First-principles data

We ran r²SCAN+D3(BJ)-ATM+SOC on the (101) surface plane of barium iridium arsenide (BaIr2As2) (I4/mmm) (15.4 Å film) and found that its work function is 3.8 eV.
We ran DFT (r2SCAN) on the Ge_{Ga} defect in a sheet of BGaNP (1 in 8) and found that its work function is 3.4 eV.
We ran DFT (PBEsol) on the (100) surface plane of Ta-Sn compound TaSn2 (Fddd) (8.4 Å film) and found that its work function is 4.1 eV.
When the (101) surface of Ti3Sb (I4/mcm) (9.3 Å film) is calculated with DFT (PBEsol), the work function is 3.7 eV.
When the (001) surface of AgS2 (Pa-3) (12.2 Å film) is calculated with DFT (PBEsol), the work function is 5.2 eV.
We ran r²SCAN+SOC on the (110) surface of MgAgBi (F-43m) (11.7 Å film) and found that its work function is 4.0 eV.
We ran DFT (LDA) on the (0001) surface of Cu2Sn3 (P63/mmc) (12.6 Å film) and found that its work function is 4.4 eV.
We ran DFT (r2SCAN) on a (0001) film of VCo3 (about 14 Å thick) (remark: doubtful) and found that its work function is 5.0 eV.
When the (010) surface of CaRh2B2 (Fddd) (9.2 Å film) is calculated with hybrid DFT (HSE06), the work function is 4.2 eV.
We ran BLYP on the (100) surface plane of Pd-In compound PdIn2 (I4/mcm) (9.8 Å film) and found that its work function is 3.7 eV.
We ran r²SCAN+rVV10 on the (100) surface plane of Sc-Co compound Sc5Co (C2/m) (20.3 Å film) and found that its work function is 3.3 eV.
We ran hybrid DFT (HSE06) on the (010) surface plane of strontium aluminum silicide (Sr3Al2Si2) (Immm) (9.5 Å film) and found that its work function is 3.2 eV.
We ran DFT (r2SCAN) on the (010) surface plane of Co-Pt-Cu compound CoPt2Cu4 (Immm) (7.2 Å film) and found that its work function is 4.8 eV.
We ran HISS on the (11-20) surface plane of strontium nickel copper silicide (SrNiCuSi) (P-6m2) (10.1 Å film) and found that its work function is 3.2 eV.
When a (11-20) surface slab of palladium gold tin antimonide (PdAuSnSb) (about 8 Å thick, with Pb for the outermost Sn) is calculated with optB88-vdW, the work function is 4.5 eV.
We ran hybrid DFT (HSE06) on the (001) surface plane of yttrium scandium telluride (YSc2Te4) (C2/m) (19.2 Å film) and found that its work function is 4.6 eV.